Relaxed structures from a DFT study of these cases:
- the reaction MgCl2* + NMe3(g) → MgCl2(NMe3)* at a top Mg atom (originally bonded to 5 O) on bare MgO(100)
- the reaction MgCl2(NMe3)* + 2 H* (on O) → Mg vacancy holding 2 H + MgCl2(NMe3)(g) at a top Mg atom (originally bonded to 5 O) on bare MgO(100)
- the reaction Mg* + 2 HCl(g) + NMe3(g) → Mg vacancy holding 2 H + MgCl2(NMe3)(g) at a top Mg atom (originally bonded to 5 O) on bare MgO(100)
- the etch reaction MgO(s) + 2 HCl(g) + NMe3(g) → MgCl2(NMe3)(g) + H2O(g) of bulk MgO (Fm-3m)
- a top Mg atom (originally bonded to 5 O) carrying 2 Cl (the surface has 2 H on its O atoms) on bare MgO(100)
- a top Mg atom (originally bonded to 5 O) carrying 2 Cl and 1 NMe3 (the surface has 2 H on its O atoms) on bare MgO(100)

They can include metastable forms and reference structures, such as a clean host or a free molecule. Learned potentials proposed many of the starting structures, and made any amorphous part.

A slab (C3Cl2H11Mg48NO48), relaxed in r2SCAN+rVV10 with the first 32 atoms held:
113
Lattice="11.8655 0 0 0 11.8655 0 0 0 25" pbc="T T F"
O 1.464 1.476 6
O 4.431 1.476 6
O 7.397 1.476 6
O 10.364 1.476 6
Mg 2.948 2.96 6.04
Mg 5.915 2.96 6.04
Mg 8.881 2.96 6.04
Mg 11.847 2.96 6.04
O 1.464 4.442 6
O 4.431 4.442 6
O 7.397 4.442 6
O 10.364 4.442 6
Mg 2.948 5.926 6.04
Mg 5.915 5.926 6.04
Mg 8.881 5.926 6.04
Mg 11.847 5.926 6.04
O 1.464 7.408 6
O 4.431 7.408 6
O 7.397 7.408 6
O 10.364 7.408 6
Mg 2.948 8.892 6.04
Mg 5.915 8.892 6.04
Mg 8.881 8.892 6.04
Mg 11.847 8.892 6.04
O 1.464 10.375 6
O 4.431 10.375 6
O 7.397 10.375 6
O 10.364 10.375 6
Mg 2.948 11.859 6.04
Mg 5.915 11.859 6.04
Mg 8.881 11.859 6.04
Mg 11.847 11.859 6.04
O 5.927 2.959 8.048
O 8.879 -0.001 8.13
Mg 1.463 1.461 8.088
Mg 7.353 1.513 8.127
Mg 10.369 1.463 8.096
O 2.934 2.959 8.101
O 8.886 2.959 8.129
O 11.842 2.959 8.098
Mg 7.353 4.405 8.127
Mg 1.463 4.457 8.088
Mg 10.369 4.456 8.096
O 2.949 5.922 8.13
O 8.879 5.92 8.13
O 11.846 5.937 8.106
Mg 1.472 7.412 8.114
Mg 4.43 7.398 8.131
Mg 7.387 7.396 8.139
Mg 10.368 7.42 8.104
O 2.946 8.892 8.122
O 5.912 8.892 8.128
O 8.882 8.892 8.123
O 11.851 8.892 8.115
Mg 1.472 10.371 8.114
Mg 4.43 10.386 8.131
Mg 7.387 10.388 8.139
Mg 10.368 10.365 8.105
O 11.846 11.847 8.106
O 2.949 11.862 8.13
O 5.914 0.014 8.19
Mg 4.475 1.522 8.184
Mg 4.475 4.396 8.185
O 5.914 5.905 8.189
Mg 2.833 2.959 10.089
Mg 9.035 2.959 10.145
O 1.426 1.476 10.202
O 10.408 1.465 10.22
Mg 11.853 2.958 10.161
O 1.427 4.442 10.201
O 10.408 4.454 10.22
Mg 2.919 5.929 10.207
Mg 11.859 5.93 10.18
Mg 8.959 6.004 10.19
O 1.459 7.408 10.242
O 4.411 7.419 10.249
O 7.404 7.406 10.247
O 10.383 7.425 10.232
Mg 2.947 8.893 10.206
Mg 5.917 8.893 10.213
Mg 8.874 8.892 10.205
Mg 11.855 8.893 10.198
O 1.459 10.376 10.242
O 4.411 10.365 10.249
O 7.404 10.378 10.246
O 10.384 10.36 10.232
Mg 8.958 11.779 10.19
Mg 2.919 11.855 10.207
Mg 11.859 11.854 10.179
O 7.62 1.448 10.259
O 4.308 1.5 10.338
O 4.308 4.419 10.338
O 7.62 4.47 10.258
Mg 5.834 5.962 10.334
Mg 5.834 11.822 10.334
H 7.258 1.543 11.163
H 7.258 4.376 11.163
Mg 5.011 2.958 11.613
H 2.058 1.744 12.438
H 2.064 4.184 12.437
Cl 6.195 1.021 12.752
Cl 6.199 4.892 12.753
C 2.667 4.166 13.348
H 3.297 0.875 13.374
C 2.66 1.761 13.35
N 3.512 2.961 13.386
H 3.309 5.048 13.37
H 1.986 1.738 14.218
H 1.994 4.194 14.217
H 4.852 2.072 14.749
C 4.229 2.96 14.678
H 4.861 3.842 14.746
H 3.503 2.965 15.503

A slab (C3Cl2H11Mg48NO48), relaxed in r2SCAN+rVV10 with the first 32 atoms held:
113
Lattice="11.8655 0 0 0 11.8655 0 0 0 25" pbc="T T F"
O 1.464 1.476 6
O 4.431 1.476 6
O 7.397 1.476 6
O 10.364 1.476 6
Mg 2.948 2.96 6.04
Mg 5.915 2.96 6.04
Mg 8.881 2.96 6.04
Mg 11.847 2.96 6.04
O 1.464 4.442 6
O 4.431 4.442 6
O 7.397 4.442 6
O 10.364 4.442 6
Mg 2.948 5.926 6.04
Mg 5.915 5.926 6.04
Mg 8.881 5.926 6.04
Mg 11.847 5.926 6.04
O 1.464 7.408 6
O 4.431 7.408 6
O 7.397 7.408 6
O 10.364 7.408 6
Mg 2.948 8.892 6.04
Mg 5.915 8.892 6.04
Mg 8.881 8.892 6.04
Mg 11.847 8.892 6.04
O 1.464 10.375 6
O 4.431 10.375 6
O 7.397 10.375 6
O 10.364 10.375 6
Mg 2.948 11.859 6.04
Mg 5.915 11.859 6.04
Mg 8.881 11.859 6.04
Mg 11.847 11.859 6.04
O 2.963 0.008 8.139
Mg 1.483 1.485 8.12
Mg 4.477 1.52 8.107
Mg 10.369 1.479 8.117
O 5.927 2.948 8.051
O 2.946 2.966 8.127
O 11.848 2.959 8.115
Mg 7.356 4.397 8.107
Mg 10.352 4.438 8.127
Mg 1.464 4.458 8.104
O 2.93 5.944 8.11
O 5.908 5.927 8.129
O 8.864 5.91 8.138
O 11.836 5.934 8.112
Mg 1.462 7.412 8.11
Mg 4.416 7.409 8.105
Mg 7.388 7.39 8.12
Mg 10.364 7.401 8.109
O 2.94 8.903 8.113
O 5.915 8.891 8.116
O 8.885 8.883 8.116
O 11.846 8.893 8.115
Mg 1.471 10.376 8.109
Mg 4.435 10.387 8.128
Mg 7.395 10.37 8.117
Mg 10.377 10.362 8.102
O 8.884 11.854 8.126
O 11.856 11.853 8.115
O 5.934 0.004 8.18
Mg 7.365 1.509 8.17
O 8.868 2.939 8.18
Mg 4.465 4.409 8.18
Mg 8.958 11.783 10.144
Mg 0.011 0.001 10.181
O 1.492 1.486 10.243
O 4.364 1.456 10.209
O 10.42 1.451 10.229
Mg 11.864 2.965 10.193
Mg 2.918 3.065 10.189
O 1.422 4.461 10.225
O 7.414 4.501 10.218
O 10.364 4.457 10.217
Mg 11.842 5.926 10.191
Mg 2.913 5.96 10.197
Mg 5.809 5.955 10.191
Mg 8.918 5.96 10.218
O 1.45 7.423 10.237
O 7.389 7.379 10.246
O 10.364 7.413 10.239
O 4.413 7.452 10.226
Mg 2.947 8.897 10.192
Mg 5.908 8.873 10.193
Mg 8.877 8.861 10.179
Mg 11.852 8.887 10.194
O 7.421 10.318 10.237
O 1.459 10.376 10.241
O 4.418 10.374 10.22
O 10.384 10.354 10.242
Mg 2.911 11.821 10.219
Mg 8.986 2.93 10.311
O 4.33 4.544 10.262
Mg 5.94 11.755 10.303
O 7.55 1.315 10.525
H 6.795 3.882 10.626
H 4.971 2.051 10.667
Mg 7.537 1.323 12.472
H 10.464 11.516 12.585
H 8.591 10.067 12.681
Cl 5.488 0.366 12.943
Cl 8.618 3.313 12.933
C 10.208 0.124 13.535
H 10.484 1.177 13.503
C 8.38 10.442 13.682
N 8.756 0 13.756
H 7.313 10.339 13.871
H 10.762 11.485 14.337
H 8.946 9.857 14.417
C 8.434 0.505 15.106
H 8.737 1.548 15.184
H 7.36 0.425 15.274
H 8.961 11.783 15.867

A slab (C3Cl2H11Mg48NO48), relaxed in r2SCAN+rVV10 with the first 32 atoms held:
113
Lattice="11.8655 0 0 0 11.8655 0 0 0 25" pbc="T T F"
O 1.464 1.476 6
O 4.431 1.476 6
O 7.397 1.476 6
O 10.364 1.476 6
Mg 2.948 2.96 6.04
Mg 5.915 2.96 6.04
Mg 8.881 2.96 6.04
Mg 11.847 2.96 6.04
O 1.464 4.442 6
O 4.431 4.442 6
O 7.397 4.442 6
O 10.364 4.442 6
Mg 2.948 5.926 6.04
Mg 5.915 5.926 6.04
Mg 8.881 5.926 6.04
Mg 11.847 5.926 6.04
O 1.464 7.408 6
O 4.431 7.408 6
O 7.397 7.408 6
O 10.364 7.408 6
Mg 2.948 8.892 6.04
Mg 5.915 8.892 6.04
Mg 8.881 8.892 6.04
Mg 11.847 8.892 6.04
O 1.464 10.375 6
O 4.431 10.375 6
O 7.397 10.375 6
O 10.364 10.375 6
Mg 2.948 11.859 6.04
Mg 5.915 11.859 6.04
Mg 8.881 11.859 6.04
Mg 11.847 11.859 6.04
O 5.901 2.974 8.046
O 2.954 0.012 8.137
Mg 1.461 1.464 8.11
Mg 10.353 1.459 8.107
O 8.877 2.967 8.138
O 11.848 2.963 8.114
Mg 1.46 4.446 8.113
Mg 4.473 4.403 8.113
Mg 7.355 4.391 8.115
Mg 10.347 4.436 8.121
O 2.954 5.916 8.142
O 8.866 5.913 8.142
O 11.845 5.926 8.123
Mg 1.456 7.42 8.109
Mg 4.424 7.424 8.108
Mg 7.407 7.418 8.109
Mg 10.366 7.412 8.109
O 2.939 8.891 8.113
O 5.914 8.884 8.11
O 8.895 8.876 8.107
O 11.85 8.89 8.116
Mg 1.467 10.377 8.112
Mg 4.442 10.396 8.127
Mg 7.407 10.388 8.114
Mg 10.363 10.374 8.109
O 8.899 11.845 8.106
O 11.855 11.85 8.11
O 5.905 0.006 8.162
Mg 4.488 1.512 8.176
Mg 7.352 1.507 8.204
O 2.957 2.963 8.154
O 5.908 5.922 8.15
O 1.425 1.473 10.235
O 10.402 1.46 10.223
Mg 8.903 2.848 10.196
Mg 2.854 2.918 10.169
Mg 11.819 2.951 10.183
O 1.449 4.447 10.249
O 10.35 4.436 10.248
Mg 11.834 5.922 10.196
Mg 2.868 6.009 10.199
Mg 8.943 5.979 10.209
Mg 5.917 6.075 10.177
O 1.447 7.426 10.241
O 4.418 7.434 10.236
O 7.41 7.418 10.236
O 10.376 7.413 10.24
Mg 2.956 8.917 10.191
Mg 5.921 8.939 10.199
Mg 8.885 8.901 10.188
Mg 11.846 8.9 10.198
O 7.432 10.323 10.179
O 1.461 10.373 10.243
O 4.424 10.364 10.202
O 10.38 10.363 10.234
Mg 2.935 11.816 10.208
Mg 8.9 11.823 10.211
Mg 11.84 11.853 10.184
O 7.511 1.391 10.259
O 4.313 4.57 10.298
O 7.456 4.556 10.273
Mg 6.018 11.822 10.294
O 4.279 1.452 10.493
H 6.995 4.027 10.944
H 4.782 4.189 11.059
Mg 5.054 1.786 12.237
H 2.025 0.65 12.548
H 2.004 2.974 12.619
Cl 5.889 3.884 12.872
Cl 6.076 11.692 12.91
C 2.572 0.564 13.49
H 3.227 11.558 13.469
C 2.513 2.962 13.587
N 3.379 1.779 13.687
H 3.115 3.865 13.692
H 1.839 0.446 14.301
H 1.74 2.951 14.368
C 3.993 1.745 15.027
H 4.633 0.868 15.106
H 4.595 2.641 15.17
H 3.216 1.703 15.801

A slab (C3Cl2H11Mg48NO48), relaxed in r2SCAN+rVV10 with the first 32 atoms held:
113
Lattice="11.8655 0 0 0 11.8655 0 0 0 25" pbc="T T F"
O 1.464 1.476 6
O 4.431 1.476 6
O 7.397 1.476 6
O 10.364 1.476 6
Mg 2.948 2.96 6.04
Mg 5.915 2.96 6.04
Mg 8.881 2.96 6.04
Mg 11.847 2.96 6.04
O 1.464 4.442 6
O 4.431 4.442 6
O 7.397 4.442 6
O 10.364 4.442 6
Mg 2.948 5.926 6.04
Mg 5.915 5.926 6.04
Mg 8.881 5.926 6.04
Mg 11.847 5.926 6.04
O 1.464 7.408 6
O 4.431 7.408 6
O 7.397 7.408 6
O 10.364 7.408 6
Mg 2.948 8.892 6.04
Mg 5.915 8.892 6.04
Mg 8.881 8.892 6.04
Mg 11.847 8.892 6.04
O 1.464 10.375 6
O 4.431 10.375 6
O 7.397 10.375 6
O 10.364 10.375 6
Mg 2.948 11.859 6.04
Mg 5.915 11.859 6.04
Mg 8.881 11.859 6.04
Mg 11.847 11.859 6.04
Mg 1.468 1.462 8.105
Mg 10.345 1.476 8.125
O 2.954 2.973 8.139
O 5.915 2.979 8.06
O 11.851 2.961 8.112
Mg 1.465 4.444 8.109
Mg 4.468 4.398 8.107
Mg 7.372 4.386 8.114
Mg 10.351 4.434 8.128
O 2.958 5.919 8.132
O 8.862 5.916 8.141
O 11.85 5.936 8.11
Mg 1.456 7.423 8.1
Mg 4.42 7.417 8.104
Mg 7.409 7.415 8.105
Mg 10.372 7.42 8.103
O 2.937 8.884 8.106
O 5.914 8.874 8.106
O 8.892 8.883 8.107
O 11.847 8.896 8.113
Mg 1.468 10.381 8.112
Mg 4.427 10.383 8.11
Mg 7.402 10.383 8.108
Mg 10.363 10.382 8.112
O 2.949 11.863 8.125
O 8.877 11.862 8.129
O 11.849 11.853 8.108
Mg 4.485 1.503 8.183
Mg 7.357 1.519 8.217
O 8.869 2.975 8.179
O 5.919 5.906 8.158
O 5.917 11.852 8.162
O 10.397 1.448 10.216
O 1.445 1.469 10.226
Mg 2.88 2.906 10.175
Mg 11.854 2.955 10.175
O 1.461 4.448 10.237
O 10.393 4.475 10.211
Mg 11.848 5.931 10.177
Mg 2.861 6.006 10.187
Mg 8.965 6.003 10.194
Mg 5.912 6.06 10.173
O 1.446 7.428 10.23
O 4.418 7.42 10.23
O 7.408 7.422 10.23
O 10.381 7.431 10.236
Mg 2.943 8.91 10.188
Mg 5.914 8.888 10.19
Mg 8.887 8.909 10.189
Mg 11.847 8.909 10.196
O 4.409 10.322 10.182
O 7.422 10.32 10.187
O 1.461 10.374 10.233
O 10.37 10.372 10.235
Mg 2.946 11.838 10.221
Mg 8.887 11.836 10.209
Mg 11.851 11.852 10.18
O 4.359 1.471 10.288
O 7.452 1.455 10.337
O 4.308 4.575 10.297
Mg 5.919 11.656 10.283
Mg 8.985 2.911 10.382
O 7.498 4.586 10.406
H 4.636 4.338 11.187
H 7.149 4.362 11.286
Mg 5.885 2.098 11.359
H 11.506 3.655 12.445
H 11.203 1.889 12.526
Cl 5.829 0.164 12.777
N 9.508 3.102 12.797
Cl 5.686 3.945 12.849
H 9.78 5.177 12.768
C 10.946 2.861 12.948
H 8.965 1.097 13.149
C 9.225 4.433 13.346
H 8.158 4.644 13.299
C 8.795 2.083 13.582
H 7.726 2.278 13.579
H 11.241 2.876 14.007
H 9.543 4.508 14.396
H 9.143 2.075 14.625
